{"formula": "Cu2CaSi", "sg": "No. 166", "case": "(11-20) surface plane, 4.1 Å slab", "xc": "r2SCAN", "mean distance to the nearest neighbour [Å]": 2.475, "distance between the film's outermost nuclei [Å]": 2.072, "shortest distance between two atoms [Å]": 2.342}